With ωB97M-V/SMD//B3LYP-D4 with no outer waters, we obtain for [Ta(C3H2O4)(C3H3O4)(OH)2(H2O)]⁰(aq) (distorted octahedral, singlet, ligand bound by 3 carboxyl O, protonated at carboxyl O; ligand, in any protonation state: malonate) a lowest Ta–O(carboxyl) Wiberg bond index of 0.60, a largest tantalum–carboxyl oxygen Wiberg bond order of 0.67, a Wiberg bond order of the Ta–hydroxide bond of 1.06 and a Ta–OH2 Wiberg bond index of 0.30.

With ωB97M-V/SMD//B3LYP-D4 with no outer waters, we obtain for [TaO(C2HO4)(C2O4)(H2O)2]⁰(aq) (pentagonal bipyramidal, singlet, ligand bound by 4 carboxyl O, protonated at carboxyl O; ligand, in any protonation state: oxalate) a lowest Ta–O(carboxyl) Wiberg bond index of 0.35, a largest tantalum–carboxyl oxygen Wiberg bond order of 0.56, a Wiberg bond index for Ta–O(oxido) of 1.85, a smallest Ta–O(water) Wiberg bond index (WBI) of 0.24 and a Ta–H₂O Wiberg bond order (highest value) of 0.39.